Calculated properties

- FeRu(001) (space group Fd-3m, no. 227), 3.7 Å slab: PBEsol (remark: not the ground state) γ_surf 2.97 J m-2
- TiCrH(110) (space group Amm2, no. 38), 6.2 Å slab: MACE-MPA-0 (machine-learned potential) γ_surf 1.93 J m-2
- Bi2O2Se (space group I4/mmm), (100) surface, 3.9 Å film: PBEsol γ_surf 0.43 J m-2
- ScInS3(010) (space group Cm, no. 8), 7.6 Å slab: PET-OMat-S (machine-learned potential) γ_surf 0.41 J m-2
- PdAuSn8(010) (space group C222, no. 21), 17.7 Å slab: PBE γ_surf 0.33 J m-2
- vacancy-ordered double perovskite Cs2SnBr6 (space group Fm-3m), (111) surface, 18.7 Å film: PET-OMat-S (machine-learned potential) γ_surf 0.04 J m-2
- chromium diantimonide(010) (space group Pnnm, no. 58), 13.5 Å slab: MACE-MPA-0 (machine-learned potential) γ_surf 0.67 J m-2
- YbTlSSe (space group R3m), (11-20) surface, 8.4 Å film: PBE γ_surf 0.26 J m-2
- CoCu2(311) (space group Fm-3m, no. 225), 4.9 Å slab: MEAM (force field) γ_surf 0.47 J m-2
- Ca2SbBr(11-20) (space group P-6m2, no. 187), 5.3 Å slab: PET-OMat-S (machine-learned potential) γ_surf 0.26 J m-2
- KFe2S3(110) (space group Cmcm, no. 63), 6.7 Å slab: PET-OMat-S (machine-learned potential) γ_surf 0.10 J m-2
- HfO2 (space group Pca21), (100) surface, 5.2 Å film: PET-OMAD-S+D3(BJ) (machine-learned potential) γ_surf 1.77 J m-2
- chalcopyrite magnesium germanium diarsenide(110), 4.2 Å slab: SevenNet-0 (machine-learned potential) γ_surf 0.44 J m-2
- Cr3NiSb4(10-10) (space group P-3m1, no. 164), 10.3 Å slab: MACE-MPA-0 (machine-learned potential) γ_surf 0.82 J m-2
- YAP (yttrium monoaluminate), (100) surface plane, 10.7 Å slab: LDA (remark: doubtful: it includes the strain energy of another functional's geometry) γ_surf 1.96 J m-2
- ordered Hf0.5Zr0.5O2(010) (space group P21/c, no. 14), 4.8 Å slab: SevenNet-0+D3(BJ) (machine-learned potential) γ_surf 1.40 J m-2
- indium pyrosilicate(110) (space group C2/m, no. 12), 10.3 Å slab: MACE-MPA-0 (machine-learned potential) γ_surf 0.79 J m-2
- C3Si5(11-20) (space group R3m, no. 160), 7.9 Å slab: MEAM (force field) γ_surf 1.74 J m-2
- eta-AuSn4(001) (space group Ccce, no. 68), 6.6 Å slab: r²SCAN (remark: doubtful: it includes the strain energy of another functional's geometry) γ_surf 0.40 J m-2
- Sn2GeSeTe2(11-20) (space group P3m1, no. 156), 8.7 Å slab: r²SCAN (remark: doubtful: it includes the strain energy of another functional's geometry) γ_surf 0.21 J m-2
- Si2CGe(11-20) (space group P3m1, no. 156), 3.4 Å slab: PBE (remark: doubtful: it includes the strain energy of another functional's geometry) γ_surf 0.41 J m-2
- ordered Ge0.5Si0.5O2(001) (space group P21/c, no. 14), 4.7 Å slab: PBEsol γ_surf 1.08 J m-2
- lithium cobalt dioxide(11-20) (space group P63mc, no. 186), 4.3 Å slab: PET-OMAD-S (machine-learned potential) γ_surf 2.18 J m-2
- α-lithium aluminium oxide(11-20) (space group R-3m, no. 166), 7.0 Å slab: r2SCAN+D4 (remark: doubtful: it includes the strain energy of another functional's geometry) γ_surf 2.53 J m-2